Within r2SCAN+rVV10, SnS-type SiGeS2 monolayer, SiS side up and GeS side down (2×2 supercell search minimum, cell fixed to the polar form, space group P1) (remark: not checked against measurements; only roughly relaxed, and may have returned to the polar or another known form) is found to have a magnitude of the vacuum-level difference across it of 0.56 V and an out-of-plane distance Δz between the two surface atomic planes of 3.33 Å.